First-principles data

- Nb (niobium metal), (100)-oriented surface: r2SCAN+rVV10 E_surf 2.73 J/m^2 [experiment: Nb (Im-3m): mean surface energy = 2.1 J/m² (high temperature, near melting point)]
- B2 ScAg (Pm-3m), (111) surface: r2SCAN E_surf 1.35 J/m^2